Computed values

TASK gives C substituting for Si near the SiO2/4H-SiC interfaces on the (0001) and (000-1) faces, model 3 (1.7 Å into the amorphous SiO2 from interface 1, the Si face, (0001), of 4H-SiC against SiO2, at a site bonded to 4 O) (remark: one site in one model; the same calculation in HSE06 missed its lab check) an Et − Ev (0/-2), 4H-SiC of 2.39 eV.